According to HSE06 on r2SCAN geometries, an O atom (bonded to 1 In and 2 Ga; 3.36 Å from the defect) at an O vacancy (charge +2; the missing O was bonded to 2 In and 1 Ga; nearest metals Ga at 1.7 Å, In at 2.5 Å, In at 2.7 Å, Zn at 3.1 Å and In at 3.4 Å) in amorphous InGaZnO4 of low density (4.75 g/cm³) (remark: such values missed their lab check; a learned potential made the glass) has a quadrupole coupling C_Q of ¹⁷O of 5.43 MHz.